First-principles data

Ti3NiPd2Ge3 in Amm2, orthorhombic (+4.5% strain along the [100] axis, no transverse cell relaxation) was studied in r2SCAN+SOC, where its calculated band gap E_g equals 0.00 eV.

Experiment gives unstrained Ga2O3 (C2/m) a band gap of 4.8 eV (approximate). monoclinic gallium sesquioxide (biaxially strained by -1.5% in the (010) plane) was studied in DD-r2SCANH, where its calculated band gap E_g equals 5.66 eV.